## Cu1 Ir3 Zn4(100) surface (#139), slab thickness = 4.2 Å
r2SCAN results
surface energy: 1.77 J/m²